DFT results

- ScB3C3 in R3c, no spin: DFT (PBE) crystal density 3.49 g/cm³, cohesive energy 6.59 eV/atom, density of states at the Fermi level 0.11 per eV per atom